Computed values

- monoclinic (P21/c) ZrO2 with Al on 9.38% of the cation sites and V on 9.38% of the cation sites, stress-free, one quasi-random Zr26Al3V3O64 cell: DFT (PBEsol) (remark: not checked against measurements) shortest edge of the pseudocubic cell 5.083 Å, middle edge of the pseudocubic cell 5.085 Å, longest edge of the pseudocubic cell 5.336 Å
- hexagonal gallium(III) nitride, Ge dopant on a N site (Ge_N), spin-polarized, total moment 2 μB at charge state +3 and 3 μB at charge state +2: DD-r2SCAN (remark: one charge is never the lowest (negative U); the same atoms are lower as another defect; the spin is unsure; the carrier changes its orbital on the way; one vibration describes it poorly; from an extrapolated curve; such barriers missed their lab check, and real ones can be far lower) classical capture barrier from the configuration-coordinate curves (electron capture at charge +3) 0.36 eV, classical capture barrier from the configuration-coordinate curves (hole capture at charge +2) 0.19 eV
- surface-hydroxylated m-HfO2(-111) (2.3 OH_t and 2.3 OH_br per nm²), C atom (in C2H7OSi; bonded to 3 H and Si; one of 2 alike) of the adsorbed product of the step O-SiMe2(NMe2)* + H2O → O-SiMe2(OH)* + HNMe2 (earlier: SiMe2(NMe2)2 binds at O-H and loses NMe2 as HNMe2), coverage = 0.76/nm2: r2SCAN on r2SCAN+rVV10 geometries (remark: the product may have lower forms) Bader charge of C (ground state) -0.81 e, Bader charge of C (with the core hole, counting its charge) -1.42 e, adsorbate's gain of Bader electrons with the core hole (which overstates the charge transfer) 0.12
- amorphous In-Zn oxide (In:Zn = 1:1), In atom (bonded to 6 O; 2.43 Å from the defect) at interstitial H (charge -1; as a hydroxyl; nearest metals Zn at 2.0 Å, In at 2.4 Å, In at 2.7 Å, In at 2.7 Å and In at 3.0 Å): HSE06 on r2SCAN geometries (remark: such values missed their lab check, which had only other elements; a learned potential made the glass; metals trap two of the electrons, and in HSE06 such forms are almost never as stable as charge +1) quadrupole coupling C_Q of ¹¹⁵In -73 MHz
- bare Ru(0001), reaction Ru(tmm)(CO)3 → Ru(tmm)(CO)2* + CO* (Ru(tmm)(CO)3 = tricarbonyl(trimethylenemethane)ruthenium) at a full inhibitor layer of methanesulfonic acid (bound by MeSO3H → CH3SO3* + ½ H2; 5.7 per nm²), less one molecule per cell,, 1.57 nm² cell, gas at 10 Pa: transition-state theory on rev-vdW-DF2//r2SCAN+rVV10 (remark: not checked against measurements; a structure isn't fully relaxed; a surface atom is drawn up, over an unknown barrier; from a constrained structure, not a true saddle; the inhibitors move aside, over an unknown barrier; with estimated vibrations) log10 of the rate constant of the reaction from the adsorbed state in s⁻¹ (250 °C) -26.0
- NiO2 (R-3m): rev-vdW-DF2 (remark: not checked against measurements) harmonic enthalpy of formation at 298 K (from solid Ni and O2 gas at 1 bar) -0.785 eV/atom
- the gas-phase dissociation CH3CF2CH3⁺ → CH3CFCH3⁺ + F, parent molecule: 2,2-difluoropropane: ωB97M-V//ωB97X-D3(BJ) (remark: not checked against measurements) dissociation energy at 0 K 1.13 eV
- germanium–hydrogen bond cleavage by HF in aqueous media for germanium modeled as a GeH2(GeH3)–H cluster, extra explicit H2O: 3, etchant: 1 mol/L, pathway: direct, no adduct: ωB97M-V/C-PCM//B3LYP-D4 (remark: this method missed its lab check; the change with temperature is unreliable; ωB97M-V's barriers for Ge and SiGe are far above those from measured etch rates) log10 of the Eyring rate per bond in s⁻¹ (80 °C, 1 mol/L of etchant) -11.4